Calculated properties

Q: What does r²SCAN+D4 give for a (11-20)-oriented surface of Ga<sub>2</sub>Al<sub>2</sub>P<sub>3</sub>As (space group P3m1) (3.9 Å thick film)?
A: The ionization energy is 6.0 eV.

Q: What does HISS give for a (110)-cut slab of BaInTaO<sub>5</sub> (slab thickness of about 11 Å, indexed in the ordered cell, Ba atoms nearest the surface replaced with Pb)?
A: The ionization energy is 7.8 eV.

Task: estimate the r2SCAN result for a (110)-oriented surface of CdZnS<sub>2</sub> (space group Pmn2<sub>1</sub>) (13.7 Å thick film).
Answer: ionization energy 6.2 eV

Q: What does HSE06 give for a (001)-oriented surface of orthorhombic perovskite ScVO<sub>3</sub> (5.0 Å thick film)?
A: The ionization energy is 5.3 eV.

Q: What does WC give for a (010)-oriented surface of LaCuO<sub>3</sub> (space group Pbcm) (6.3 Å thick film)?
A: The ionization energy is 4.6 eV.

Task: estimate the r²SCAN+rVV10 result for a (11-20)-oriented surface of In<sub>4</sub>AlN<sub>2</sub>As<sub>3</sub> (space group R3m) (7.8 Å thick film).
Answer: ionization energy 5.2 eV

Q: What does PBEsol give for a (100)-oriented surface of CsRbOsO<sub>4</sub> (space group I-4) (13.2 Å thick film)?
A: The ionization energy is 4.5 eV.

Task: estimate the HSEsol result for a (010)-oriented surface of BaAuSbTe<sub>3</sub> (space group P2<sub>1</sub>/m) (11.1 Å thick film).
Answer: ionization energy 4.8 eV